{"compound": "CaCu5-type ThFe5", "method": "PBE", "E_f [eV/atom]": -0.05}
{"compound": "RbTaF6", "space_group": "P63mc", "method": "PBE", "E_f [eV/atom]": -3.25}
{"compound": "La5OsS3Cl", "space_group": "R3m", "method": "r2SCAN", "mean atomic volume [Å3/atom]": 26.6}
{"compound": "Bi2InTe3Cl3", "space_group": "P31m", "method": "HSE06", "calculated lowest direct bandgap [eV]": 2.44, "calculated Eg (with SOC) [eV]": 1.52}
{"compound": "Pb2Mn3O8", "space_group": "C2/m", "method": "PBE", "magnetization M [μB per atom]": 0.00}
{"compound": "ScUO4", "space_group": "P4/mmm", "method": "r2SCAN", "E_f [eV/atom]": -3.64}
{"compound": "C", "space_group": "Fd-3m", "method": "r2SCAN+D3", "E_f [eV/atom]": 0.10, "measured": "formation enthalpy = 1.88 kJ/mol (diamond, 298 K)"}
{"compound": "Ba2Fe2O5", "space_group": "R-3m", "method": "r2SCAN+U", "D_calc [g cm⁻³]": 5.16}
{"compound": "ZnTe", "method": "r2SCAN+rVV10", "modulus of rigidity [GPa]": 25, "modulus of elasticity [GPa]": 65, "measured": "shear modulus = 23.5 GPa, Young's modulus = 61 GPa (literature aggregate value)"}
{"compound": "MnAs", "space_group": "Fm-3m", "method": "r2SCAN", "D_calc [g cm⁻³]": 6.04, "ΔE vs. competing phases [meV atom⁻¹]": 49, "cohesive energy (E_coh) [eV/atom]": 3.45, "total density of states (TDOS) at EF [per eV per atom]": 0.30, "measured": "MnAs (phase not stated): density = 6.18 g/cm³ (hexagonal)"}
{"compound": "Cs2AgBi", "space_group": "Cmcm", "method": "PBE", "D_calc [g cm⁻³]": 5.25, "ΔE vs. competing phases [meV atom⁻¹]": -60, "cohesive energy (E_coh) [eV/atom]": 1.96}
{"compound": "TiB4O8", "space_group": "I-42m", "method": "HSE06", "calculated electronic band gap [eV]": 5.54}
{"compound": "full-Heusler LiPd2Si", "method": "PBEsol, harmonic", "minimum PBEsol ω_opt at Γ (< 0 if imaginary) [cm-1]": 144, "PBEsol wavenumber of the highest mode at q = 0 with no LO-TO correction [cm-1]": 444, "lowest phonon frequency at cell-doubling q-points (PBEsol, negative if imaginary) [cm-1]": 94, "GGA-PBEsol frequency of the leading phonon instability (negative, 0 if absent) [cm-1]": 0, "PBEsol highest phonon frequency ω_max [cm-1]": 445, "average phonon frequency (PBEsol) [cm-1]": 232}
{"compound": "KCrF4", "space_group": "P-62m", "method": "r2SCAN", "mean atomic volume [Å3/atom]": 15.0}
{"compound": "HfOsSi", "space_group": "P4/nmm", "method": "r2SCAN", "D_calc [g cm⁻³]": 13.11, "ΔE vs. competing phases [meV atom⁻¹]": 228, "cohesive energy (E_coh) [eV/atom]": 7.06, "total density of states (TDOS) at EF [per eV per atom]": 0.32}
{"compound": "Cu3SCl", "space_group": "Pm-3m", "method": "r2SCAN", "E_f [eV/atom]": -0.17}
{"compound": "NaV2F6", "space_group": "Pmn21", "method": "r2SCAN+U", "highest magnetic moment on any atom [μ_B]": 2.10, "μ_0M_s [T]": 0.51, "ferromagnetic stabilization energy relative to the lowest competing magnetic order [meV per magnetic atom]": 8}
{"compound": "CdNi2O4", "space_group": "I4_1/a", "method": "r2SCAN+U", "ferromagnetic stabilization energy relative to the lowest competing magnetic order [meV per magnetic atom]": 6}
{"compound": "Li3Ni2O5", "space_group": "C2/m", "method": "r2SCAN", "highest magnetic moment on any atom [μ_B]": 0.82, "μ_0M_s [T]": 0.00, "ferromagnetic stabilization energy relative to the lowest competing magnetic order [meV per magnetic atom]": -1}
{"compound": "In4Se3", "space_group": "R-3m", "method": "r2SCAN", "D_calc [g cm⁻³]": 5.33, "ΔE vs. competing phases [meV atom⁻¹]": 287, "cohesive energy (E_coh) [eV/atom]": 2.75, "total density of states (TDOS) at EF [per eV per atom]": 0.33}
{"compound": "EuZnAsF", "space_group": "P4/nmm", "method": "r2SCAN", "modulus of rigidity [GPa]": 34.5, "modulus of elasticity [GPa]": 87}
{"compound": "Cs2NaBiO3", "space_group": "R3m", "method": "HSEsol", "calculated lowest direct bandgap [eV]": 3.69, "D_calc [g cm⁻³]": 4.64, "ΔE vs. competing phases [meV atom⁻¹]": 83}
{"compound": "Cs2NaSbF6", "space_group": "Fm-3m", "method": "r2SCAN+rVV10", "modulus of rigidity [GPa]": 22, "modulus of elasticity [GPa]": 55}
{"compound": "ZnFe2Se4", "space_group": "I-42m", "method": "r2SCAN", "D_calc [g cm⁻³]": 4.97, "cohesive energy (E_coh) [eV/atom]": 3.46}
{"compound": "Bi2FeCrO6", "space_group": "R3", "method": "r2SCAN", "magnetization M [μB per atom]": 0.20}
{"compound": "2H-MoSe2", "method": "r2SCAN+rVV10", "magnetization M [μB per atom]": 0.00}
{"compound": "BaPa2O6", "space_group": "P6_3/mmc", "method": "r2SCANh", "E_f [eV/atom]": -3.82}
{"compound": "K2NiF4-type Ba2SnO4", "method": "HSEsol", "magnetization M [μB per atom]": 0.00}
{"compound": "Cs5GdO4", "space_group": "C2", "method": "PBE", "highest magnetic moment on any atom [μ_B]": 6.74, "μ_0M_s [T]": 0.27, "ferromagnetic stabilization energy relative to the lowest competing magnetic order [meV per magnetic atom]": 0.0}
{"compound": "PdCl2", "space_group": "C2/m", "method": "r2SCAN+rVV10", "D_calc [g cm⁻³]": 4.34, "ΔE vs. competing phases [meV atom⁻¹]": 39, "cohesive energy (E_coh) [eV/atom]": 3.01, "measured": "PdCl2 (orthorhombic, Pnnm): density = 4 g/cm³ (291 K); PdCl2 (phase not stated): cohesive energy = 2.83 eV per atom (heats of formation)"}
{"compound": "Pb3Eu2Te5", "space_group": "I4/mmm", "method": "r2SCAN+U, with Eu²⁺ and U = 5 eV", "position of the lowest unoccupied 4f level (r2SCAN+U) [eV]": 9.5, "position of the highest occupied 4f level (r2SCAN+U) [eV]": -0.8}
{"compound": "CeRhIn", "space_group": "P-62m", "method": "PBE", "compression modulus [GPa]": 97}